{"formula": "Cd6InO8", "sg": "Fm-3m", "xc": "r2SCAN meta-GGA", "shear modulus [GPa]": 39, "Young's modulus [GPa]": 106}
{"formula": "V4Au3AgO16", "sg": "P-1, no. 2", "xc": "r2SCAN meta-GGA", "magnetization M [μB per atom]": 0.00}
{"formula": "RhTiVO6", "sg": "P21", "xc": "r2SCAN meta-GGA", "crystallographic density D_x [g/cm3]": 5.23, "E_compound − E_competing phases [meV per atom]": 22, "atomization energy per atom [eV per atom]": 5.86}
{"formula": "Pt3Ni2Nb2Ta2", "sg": "Cmmm, no. 65", "xc": "r2SCAN meta-GGA", "bulk modulus [GPa]": 250}
{"formula": "indium(III) selenide (In2Se3)", "sg": "Fddd, no. 70", "measured": "In2Se3 (hexagonal): formation enthalpy -343 kJ/mol", "xc": "r²SCAN+rVV10", "enthalpy of formation [eV per atom]": -0.65}
{"formula": "Sc5ON4", "sg": "I4/m", "xc": "r2SCAN meta-GGA", "cell volume per atom [Å3/atom]": 11.3}
{"formula": "OsRe5Zr3(10-14) surface", "sg": "R-3, no. 148", "xc": "r2SCAN meta-GGA", "surface formation energy [J m-2]": 3.03}
{"formula": "CrLiSiO4", "sg": "Imma, no. 74", "xc": "r²SCAN+U", "bulk modulus [GPa]": 195}
{"formula": "PtSb2P6O22", "sg": "R-3, no. 148", "xc": "r²SCAN+rVV10", "crystallographic density D_x [g/cm3]": 4.16}
{"formula": "distrontium iridium tetroxide (Sr2IrO4)", "sg": "P-62m, no. 189", "xc": "r2SCAN meta-GGA", "remark": "with most of the surface rearranged", "area-weighted mean surface energy from the Wulff construction [J m-2]": 1.04, "surface area fraction of the dominant form on the equilibrium crystal shape [%]": 33, "degree of flatness of the equilibrium particle shape": 1.09, "elongation of the equilibrium crystal shape": 1, "sphericity of the equilibrium crystal shape": 0.96, "formation energy at a particle size of 5 nm [eV per atom]": -2.014}
{"formula": "Sc3CO2", "sg": "Cmcm, no. 63", "xc": "r2SCAN meta-GGA", "cell volume per atom [Å3/atom]": 11.9}
{"formula": "V3Au2AgO12", "sg": "C2/c, no. 15", "xc": "r²SCAN+U", "shear modulus [GPa]": 17, "Young's modulus [GPa]": 42}
{"formula": "CrNbO4", "sg": "I41md", "xc": "r2SCAN meta-GGA", "magnetization M [μB per atom]": 0.00}
{"formula": "Fe2Sr2BaN4", "sg": "P-1, no. 2", "xc": "r2SCAN meta-GGA", "enthalpy of formation [eV per atom]": -0.68}
{"formula": "Hg2AgBSe4", "sg": "I-4, no. 82", "xc": "r²SCANh", "cell volume per atom [Å3/atom]": 24.0}
{"formula": "Al2Ru", "sg": "P6_222, no. 180", "xc": "r2SCAN meta-GGA", "calculated minimum direct band gap [eV]": 0.91}